Simulation summary

DFT-PBE run on GaAlO₃ (space group R3c) finished: hole eff. mass (directional harmonic avg.) = 1.553 mₑ
WC run on Hf₃Sr₂BaO₉ (space group Cmmm) finished: cell volume per atom = 14 Å3/atom
DFT-PBEsol run on MoZn3 (space group Pm-3m) finished: N(E) within ~0.2 eV of E_F = 0.253 states/eV per atom, average Fermi velocity = 5.021 10⁵ m/s
hybrid DFT (HSE06) run on ordered LiTa₀.₅Nb₀.₅O₃ (space group C2/m) finished: computed E_g = 5.1 eV
PET-OMat-S (machine-learned potential) run on AgNaCl₂ (space group P3m1) finished: C44 = 7.52 GPa
DFT-PBEsol run on ScTeCl, sheet, -1% uniaxial strain along a shortest lattice vector finished: CBM depth below vacuum = 5.0 eV
DFT (LDA) run on Sn₃STe₂ (space group P3m1), P3m1 site ordering, fraction of unlike pairs = 17% finished: computed E_g = 0.0 eV
PBE+D3(BJ) run on Sn4GeS5Se5 (space group P3m1), -1% uniaxial strain along [11-20] finished: cell volume per atom = 23 Å3/atom
DFT-PBEsol run on CrMo₂NbN₄ (space group P2/m), uniaxial strain ∥ [100]: +2.25% finished: cell volume per atom = 10 Å3/atom
DFT-PBE run on GaIn₂ScO₆ (space group R-3), R-3 site ordering, fraction of unlike pairs = 0% finished: cell volume per atom = 12 Å3/atom
PET-OMat-S (machine-learned potential) run on CoFeLi₂O₄ (space group C2/m) finished: cell volume per atom = 9 Å3/atom
DFT-PBE run on TiNbSr₂O₆ (space group P4/mmm), (001) in-plane biaxial strain of +3% finished: computed E_g = 0.0 eV
r2SCAN+D3(BJ) run on gray antimony (Sb) (remark: doubtful) finished: N(E) within ~0.4 eV of E_F = 0.157 states/eV per atom
DFT-PBE run on Ni₃RuLa₂Si₄ (space group P4mm) finished: ΔE_f = -0.7 eV per atom
PET-OMAD-S (machine-learned potential) run on TiGe (space group F-43m) finished: ΔE_f = 0.5 eV per atom
DFT-PBE run on thortveitite-type Y₂Si₂O₇, (100) in-plane biaxial strain of +1.6%, no out-of-plane cell relaxation finished: hole eff. mass (directional harmonic avg.) = 2.886 mₑ, strain energy = 5.552 meV per atom, mean biaxial stress (tension positive) = 4.418 GPa
DFT (r2SCAN) run on Ba2CoSO6 (space group C2) finished: maximum local spin moment = 2.620 μ_B
DFT-PBE run on B1 InN finished: Voigt–Reuss–Hill shear modulus = 94.57 GPa, aggregate Young's modulus Y (VRH) = 236.5 GPa, C11 = 249.8 GPa, C12 = 112.0 GPa, C44 = 116.9 GPa, ν (Hill average) = 0.250
revPBE+D3(BJ) run on ordered Rb₁.₅K₁.₅AuO (space group P-4m2), uniaxial strain ∥ [110]: +2.4% finished: computed E_g = 0.3 eV
DFT-PBE run on PF₄Br (space group P4/nmm) finished: ΔE_f = -1.9 eV per atom
DFT-PBEsol run on BiAgCd₂O₄ (space group Pmc2₁) finished: hole eff. mass (directional harmonic avg.) = 1.490 mₑ
GW (G0W0 from PBE) run on ordered Sc₀.₅Al₀.₅N (space group R-3m) finished: computed E_g = 2.0 eV
hybrid DFT (HSE06) run on Cs2ClBr (space group P4/mmm), +1.5% biaxial strain in the (001) plane finished: computed lowest direct band-gap energy E_dir = 5.932 eV
r2SCAN+rVV10 run on Nb₂ZnLi₂O₇ (space group I4/mmm) finished: cell volume per atom = 11 Å3/atom